Calculated properties

- monoclinic MoSn2Se6 [C2/m]: r2SCAN+rVV10 mass per unit volume 5.926 g/cm^3, mean nearest-neighbour distance 2.639 Å, lattice parameter along the a axis 13.88 Å, b 3.703 Å, unit-cell parameter c 9.064 Å, conventional-cell β 103.9 deg
- orthorhombic Rb2NaAgTiSe4 [C222]: HSE06 (remark: doubtful: it includes the strain energy of another functional's geometry) ΔH_mix relative to Rb2Ag2TiSe4 (C222) and Rb2Na2TiSe4 (C222) -7.351 meV/atom